Calculated properties

compound; symmetry; system; functional; remark; result
Rb8K4AsP3; Imm2; -; WC; doubtful: it includes the strain energy of another functional's geometry; formation energy from the elements -0.33 eV/atom
Ru-Ir compound RuIr4; I4/m; (1 0 0) slab, film thickness 6.0 Å; DFT-LDA; -; E_vac − EF 5.42 eV
Ti-Ir-Pt compound Ti3Ir2Pt; P4/mmm; (1 0 1) slab, film thickness 11.1 Å; r²SCAN+SOC; -; DOS near EF (about ±0.2 eV) 0.739 states/eV per atom
Ca5Pd2; P-1; -; optB88-vdW; -; DOS near EF (about ±0.4 eV) 0.608 states/eV per atom
Fe-Co compound Fe3Co5; R-3m; neutral iron vacancy (site 2 of 2), 32-atom supercell, Fe-rich conditions; r2SCAN meta-GGA; -; defect formation enthalpy ΔHf 2.13 eV
full-Heusler ScNi2In; -; niobium atom occupying a scandium lattice site, 12.5% Nb substitution; GGA-PBEsol; -; DOS near EF (about ±0.4 eV) 0.684 states/eV per atom
scandium zirconium phosphide ScZrP2; R-3m; titanium atom occupying a zirconium lattice site, 1 of 7 replaced; OFR2; -; DOS near EF (about ±0.4 eV) 0.394 states/eV per atom
Ti-In-Ga compound Ti4InGa; C2/m; -; HSE06 hybrid DFT; -; calculated energy band gap 0.00 eV